Simulation summary

| Compound | Space group | Case | Functional | Remark | Result |
|---|---|---|---|---|---|
| CdSb-type ZnAs | - | - | derived from AMSET without the carriers' screening of phonons (r²SCAN's bands fitted to HSE06's, with spin-orbit coupling), and from the phonons' Boltzmann equation (r²SCAN+rVV10) | - | figure of merit zT at 600 K and optimal electron doping, with κl scaled from its 300 K value 1.056 |
| Ag3CuIn4Te8 | #81 | - | derived from AMSET without the carriers' screening of phonons (r²SCAN's bands fitted to HSE06's, with spin-orbit coupling), and from the phonons' Boltzmann equation (r²SCAN+rVV10) | - | zT_max (n-type, 300 K, calculated κ_lat) 0.095 |
| La11Ru4Cd9 | #65 | - | r2SCAN | - | plasma frequency anisotropy ωp,mid/ωp,max along the principal axes 0.73; solar absorptance of a flat surface 40 %; daylight transmittance at a film thickness of 10 nm 25 %; plasmonic figure of merit −ε′/ε″ at 633 nm 0.19; optical reflectivity at a wavelength of 633 nm 58 %; difference in reflectivity between polarization directions at a wavelength of 633 nm 5 points |
| As4S5 | P21/m | - | a model fitted to full electron-phonon transport (PBEsol, on bands fitted to HSE06's) | - | p-type PF_max (averaged over directions, model fitted to full electron-phonon matrix elements) 3.3 μW/(cm K²) |
| In2Nb3Se4S2 | #187 | - | r²SCAN+rVV10 | - | plasma energy along the a direction 2.32 eV; Drude plasma frequency for E ∥ b 2.32 eV; plasma frequency for light polarized along c 1.11 eV; maximum plasma frequency over all directions 2.32 eV |
| TaCo3Ga2 | #164 | - | r2SCAN | - | elastic shear modulus 96 GPa; modulus of elasticity in tension 248 GPa |
| Y2Al3 | #43 | - | r2SCAN | - | elastic shear modulus 47 GPa; modulus of elasticity in tension 116 GPa |
| ordered Mg0.25Cd0.25Zn0.5Se | #121 | (102) face | r²SCAN+rVV10 | - | specific surface energy 0.5 J/m2 |
| A15 Nb3Si | Pm-3n | (310) surface | r2SCAN | - | WF 4.0 eV |
| SiS | #62 | (210) face | r2SCAN | - | specific surface energy 0.0 J/m2 |
| Ta2CoSi2 | #12 | - | r²SCAN+rVV10 | - | magnetic moment per atom 0.0 Bohr magnetons per atom |
| GdCrB4 | Pbam | - | r2SCAN | the magnetic order is undecided | highest magnetic moment on any atom 6.95 Bohr magnetons; Js 0.00 T; magnitude of the spin polarization at the Fermi level 0.00 %; FM stabilisation energy against the most favourable competing order -126 meV per magnetic atom |